Computed values

formula; symmetry; method; remark; phonon contribution to the basal-plane electrical resistivity at room temperature [uOhm cm]; c-axis ρe-ph at room temperature [uOhm cm]; dimensionless electron–phonon coupling λel-ph; average distance an electron travels between collisions at room temperature [nm]
Ga1 Lu3 Zn2; P4/mmm, no. 123; r2SCAN meta-GGA; -; 28.25; 30.20; 0.378; 5.431
Al6 Ta1 V1; P4/mmm, no. 123; DFT (PBEsol); doubtful; 33.66; 25.46; 0.108; 29.43
TiP-type ZrP; -; r2SCAN meta-GGA; -; 25.10; 43.47; 0.253; 9.091
Sb1 Sc1; P63/mmc, no. 194; DFT (PBEsol); -; 15.55; 25.93; 0.103; 23.52